First-principles data

At the PBEsol level, Ru2Ni in P-3m1, no. 164 shows a lattice constant a of 2.630 Å, a lattice constant c of 6.296 Å, a density of 11.49 g/cm³, a mean distance to the nearest neighbour of 2.589 Å and a shortest distance between two atoms of 2.588 Å. According to r²SCAN, a neutral missing Ti atom (v_Ti) (site 1 of 2) in ordered Hf0.2Ti0.8N in R-3m, no. 166 (vs. pure elements, 40 atoms/cell) has a formation energy of 3.50 eV. According to r²SCAN, NiH(001) in Fm-3m, no. 225 (11.2 Å slab) has a work function of 4.81 eV. According to SevenNet-l3i5+D3(BJ) (machine-learned potential), a neutral native In interstitial (In_i) in wurtzite InP (36-atom supercell, In-rich conditions) has a formation energy of 1.81 eV. According to PBE, a neutral single vacancy (v_Co) in Co in Fm-3m, no. 225 (27 atoms per supercell) has a density of states within about 0.4 eV of the Fermi level of 1.157 states/eV per atom, a spin polarisation near the Fermi level of -59.85 %, a net spin moment of the cell of 41.59 μB and a largest spin moment on one atom of 1.677 μB. At the LDA level, a Sn-for-Al substitution (Sn_Al) (site 3 of 3) in ordered Ga0.5Al1.5BN3 in Cm, no. 8 (1/9 substitution) shows a net spin moment of the cell of 0.995 μB and a largest spin moment on one atom of 0.390 μB. At the PBEsol level, ordered TaAs0.5P0.5(010) in Imm2, no. 44 (6.8 Å slab) shows a work function of 4.83 eV. At the vdW-DF2 level, CoCuGe2 in Pmn21, no. 31 (remark: doubtful: it includes the strain energy of another functional's geometry) shows a formation energy of 0.35 eV/atom. At the SCAN level, the (001) surface of Mg2ZnO3 in Immm (18.1 Å film) shows an ionization energy of 4.60 eV. At the HSE06@PBE level, the (010) surface of GaAlN2 in Cm (7.9 Å film) shows an electron affinity of 3.27 eV. According to PBE+D3(BJ), the (0001) surface of alpha-quartz SiO2 in P3221 (9.1 Å film) has an ionization energy of 8.37 eV. In experiments on SiO2 (amorphous), the ionisation energy is 9.4 eV. At the LDA level, the (001) surface of rock-salt NbC in Fm-3m (11.1 Å film) shows a density of states within about 0.2 eV of the Fermi level of 0.362 states/eV per atom. According to revTPSS, a Ga-for-Fe substitution (Ga_Fe) in V6FeNi in Pm-3, no. 200 (1/4 substitution) has a density of states within about 0.4 eV of the Fermi level of 1.105 states/eV per atom. According to r2SCAN+rVV10, the (100) surface of Mg4ZnO5 in C2/m (4.3 Å film) has an electron affinity of 3.65 eV. According to PBEsol, neutral Mg on the I site (Mg_I) in a sheet of MgI2 (36 atoms per supercell) has an ionization energy of 3.83 eV. At the PBE level, a neutral missing Si atom (v_Si) (site 3 of 3) in TaSiC2 in P3m1, no. 156 (vs. pure elements, 36 atoms/cell) (remark: doubtful: it includes the strain energy of another functional's geometry) shows a formation energy of 4.63 eV.